Simulation summary

When Ba2Sr6Mg [Immm] is calculated with DFT (r2SCAN), the formation energy is 0.03 eV atom⁻¹.